{"formula": "Pd3InSn2", "sg": "P-6m2, no. 187", "case": "at 1 GPa", "xc": "SOGGA11", "calculated band gap [eV]": 0.00}